Calculated properties

compound & space group & method & elastic constant C13 [GPa] & elastic constant C33 [GPa] & elastic constant C44 [GPa] & Drude plasma energy (mean over directions) [eV] & Drude plasma energy (in the basal plane) [eV] & Drude plasma energy (along c) [eV] \\
\hline
YNiCuZn & R3m, No. 160 & GGA-PBEsol & 56.51 & 115.8 & 31.49 & 5.481 & 6.156 & 3.788 \\